Sc5N4 in C2/m was studied in DFT (PBEsol), where its crystallographic density D_x equals 4.14 g/cm³, its formation energy with respect to competing phases equals 8 meV atom⁻¹ and its N(E_F) equals 0.27 per eV per atom.
Within r2SCAN meta-GGA, K3NpO4(O2) in P2_1/c is found to have a volume of 18.2 Å³/atom.
Within r2SCAN meta-GGA, TmPdGa5(112) surface in P4/mmm (remark: on (112), nearest to Ga) is found to have a r²SCAN co-adsorption energy of adjacent H2S fragments of -1.19 eV.
Ba2PtCu in P6_3/mmc was studied in vdW-DF-cx, where its formation energy per atom equals -0.43 eV/atom.
Within RPBE, the (10-14) surface of LaHfN2 in R-3m is found to have an adsorption energy of intact N2 (RPBE) of -0.22 eV.
SrAgGe2 in Pnma was studied in r2SCAN meta-GGA, where its bulk modulus equals 58 GPa.
Within r2SCAN meta-GGA, Ba4ZrN4 in P-1 is found to have an electronic contribution to the dielectric constant from r2SCAN of 6.86.
LaCu3(101) surface in Pnma was studied in the study of adsorption in HSE06+D4 (starting from r2SCAN's structures), where its adsorption energy of hydrogen from HSE06 with the D4 dispersion correction equals -0.56 eV.